First-principles data

NbWS₃Se in #156, neutral antisite S on the W sublattice, calculated in a cell of 24 atoms by PBE+D3(BJ) -> average nearest-neighbor outward relaxation at the defect site 0.070 Å, displacement d_max of the most displaced host atom 0.140 Å
W-Ga compound W₂Ga₅ in #127, (100)-oriented surface, 4.5 Å thin film by GGA-PBEsol -> mean NN distance 2.515 Å, separation of the film's two opposite outermost atomic planes 4.642 Å, shortest interatomic distance 2.460 Å
SnCuO2 in Cm, sheet, 1 layer by rVV10 -> energy of cleavage 0.5 J m-2
NbC (niobium(IV) carbide), (001)-oriented film, ~11 Å thick, outermost Nb replaced by Ti by GGA-PBE -> density of states N(E) averaged over approximately E_F ± 0.2 eV 0.424 states/eV per atom